{"compound": "RhScZn", "space_group": "P-62m", "method": "DFT-r2SCAN", "imaginary part of the interband dielectric function at 0.5 eV": 84, "imaginary part of the interband dielectric function at 0.75 eV": 61, "imaginary part of the interband dielectric function at 1 eV": 33, "imaginary part of the interband dielectric function at 1.25 eV": 34, "imaginary part of the interband dielectric function at 1.5 eV": 26, "imaginary part of the interband dielectric function at 2 eV": 13}
{"compound": "Ag₄CaLa₃", "space_group": "P4/mmm", "method": "DFT-r2SCAN", "imaginary part of the interband dielectric function at 3 eV": 6.9, "imaginary part of the interband dielectric function at 5 eV": 6.6}
{"compound": "RuV₁₁", "space_group": "Immm", "method": "DFT-r2SCAN", "imaginary part of the interband dielectric function at 3 eV": 24, "imaginary part of the interband dielectric function at 5 eV": 10}
{"compound": "La₂SbTe", "space_group": "P4/mmm", "method": "r²SCAN+rVV10", "imaginary part of the interband dielectric function at 3 eV": 7.5, "imaginary part of the interband dielectric function at 5 eV": 9.0}
{"compound": "CaGa₃Zn₂", "space_group": "P6/mmm", "method": "DFT-r2SCAN", "imaginary part of the interband dielectric function at 3 eV": 15, "imaginary part of the interband dielectric function at 5 eV": 3.5}
{"compound": "AlCu₂Yb₂", "space_group": "Immm", "method": "DFT-r2SCAN", "imaginary part of the interband dielectric function at 0.5 eV": 80, "imaginary part of the interband dielectric function at 0.75 eV": 83, "imaginary part of the interband dielectric function at 1 eV": 47, "imaginary part of the interband dielectric function at 1.25 eV": 39, "imaginary part of the interband dielectric function at 1.5 eV": 28, "imaginary part of the interband dielectric function at 2 eV": 16}
{"compound": "BInLa₃", "space_group": "Pm-3m", "method": "DFT-r2SCAN", "imaginary part of the interband dielectric function at 0.5 eV": 43, "imaginary part of the interband dielectric function at 0.75 eV": 38, "imaginary part of the interband dielectric function at 1 eV": 27, "imaginary part of the interband dielectric function at 1.25 eV": 21, "imaginary part of the interband dielectric function at 1.5 eV": 21, "imaginary part of the interband dielectric function at 2 eV": 19}
{"compound": "AlCuHf₂", "space_group": "Amm2", "method": "DFT-r2SCAN", "imaginary part of the interband dielectric function at 3 eV": 9.0, "imaginary part of the interband dielectric function at 5 eV": 9.5}
{"compound": "Al₂Cu₂PdPtZr₂", "space_group": "P-4m2", "method": "DFT-r2SCAN", "imaginary part of the interband dielectric function at 0.5 eV": 2.6, "imaginary part of the interband dielectric function at 0.75 eV": 12, "imaginary part of the interband dielectric function at 1 eV": 43, "imaginary part of the interband dielectric function at 1.25 eV": 34, "imaginary part of the interband dielectric function at 1.5 eV": 27, "imaginary part of the interband dielectric function at 2 eV": 13}
{"compound": "B₆ScZr₂", "space_group": "P6/mmm", "method": "DFT-r2SCAN", "imaginary part of the interband dielectric function at 3 eV": 15, "imaginary part of the interband dielectric function at 5 eV": 8.2}
{"compound": "HfAlSi", "space_group": "Cmcm", "method": "DFT-r2SCAN", "imaginary part of the interband dielectric function at 3 eV": 20, "imaginary part of the interband dielectric function at 5 eV": 13}
{"compound": "ScTe2", "space_group": "Cmcm", "method": "r²SCAN+rVV10", "imaginary part of the interband dielectric function at 0.5 eV": 0.23, "imaginary part of the interband dielectric function at 0.75 eV": 0.48, "imaginary part of the interband dielectric function at 1 eV": 1.7, "imaginary part of the interband dielectric function at 1.25 eV": 4.0, "imaginary part of the interband dielectric function at 1.5 eV": 7.5, "imaginary part of the interband dielectric function at 2 eV": 12}